compound & symmetry & system & method & remark & formation energy [eV] \\
\hline
W2Ti & Cmmm, orthorhombic & neutral V_Ti defect, 36-atom supercell, W-rich conditions & PET-OMat-S (machine-learned potential) & - & 3.4 \\
Mo3WSeTe7 & P3m1, trigonal & neutral W_Mo defect (site 3 of 3), 36-atom cell, μi = μi(pure element) & rVV10 & - & 0.5 \\
RbTlTe & Pnma & neutral Tl interstitial, 24-atom cell, from the pure elements & PET-MAD-S 1.6 (machine-learned potential) & - & 1.1 \\
khatyrkite (CuAl2) & - & neutral V_Al defect, 24-atom supercell, Al-rich conditions & DFT (r2SCAN) & - & 1.4 \\
Mn2Na14O9 & P-3, trigonal & neutral V_O defect (site 2 of 3), 25-atom cell, μi = μi(pure element) & SCAN & doubtful: it includes the strain energy of another functional's geometry & 5.3 \\
MoSeTe & P63mc, hexagonal & neutral V_Mo defect, 24-atom cell, μi = μi(pure element) & MACE-MPA-0 (machine-learned potential) & doubtful: it includes the strain energy of another functional's geometry & 2.8 \\
lithium gallium selenide & R3m, rhombohedral & neutral V_Se defect (next to 1 Ga and 3 Li), 28-atom cell, μi = μi(pure element) & DFT (PBE) & - & 1.1 \\
Pt2S3Te & P3m1, trigonal & neutral Pt_i defect, 24-atom cell, μi = μi(pure element) & DFT (r2SCAN) & doubtful: it includes the strain energy of another functional's geometry & 2.7 \\
SnGeTe2 & Pm, monoclinic & neutral Te_Ge defect (site 1 of 2), 24-atom cell, μi = μi(pure element) & DFT (PBEsol) & - & 0.9 \\
tungsten diselenide & - & neutral V_W defect in a sheet, 36-atom supercell, W-rich conditions & WC & doubtful: it includes the strain energy of another functional's geometry & 5.5 \\
Bi3SbSe6 & - & neutral Se vacancy (site 3 of 6) in a sheet, 20-atom cell, from the pure elements & DFT (PBEsol) & - & 1.9 \\
titanium monosulfide & P-6m2, hexagonal & neutral V_S defect, 36-atom supercell, Ti-rich conditions & DFT (r2SCAN) & - & 1.4 \\